First-principles data

Crystal & System & Method & Remark & Al 2p binding-energy shift excluding final-state screening, vs. the same atom with no defect [eV] & Final-state relaxation contribution to the Al 2p BE shift vs. the same atom with no defect [eV] \\
\hline
amorphous Al2O3 on amorphous SiO2 & Al atom (bonded to 4 O at 1.70 to 1.80 Å; 2.3 Å from the defect's centre; at the interface) at interstitial H (charge +1; 1.5 Å into the amorphous SiO2 from the interface) in a stack & PBEsol ΔSCF on HSE06 geometries & atoms' shifts narrowly missed their lab check; one small model of the interface; includes a wider rearrangement of the stack; the frozen core made Al's shifts 12% off in test molecules & 0.29 & 0.05 \\